Simulation summary

r2SCAN+rVV10 predicts that HgCd2Te3 (Cc) has a crystallographic density Dx of 6.46 g cm⁻³, an energy relative to competing phases of 4 meV atom⁻¹ and an atomization energy per atom of 2.21 eV per atom.